Computed values

We ran r2SCAN meta-GGA on CuGa in C2/m and found that its formation energy is -0.10 eV/atom.
We ran DFT (PBEsol) on Rh/Ni1/Co3/Ir2/Zn1 at −1.5% strain and found that its strain energy of magnet and cap is 1.82 J/m².